Calculated properties

## PtPd7Mo [Imm2]
PET-OMat-S (machine-learned potential) results
remark: without LO-TO splitting
highest zone-center phonon frequency: 206 cm-1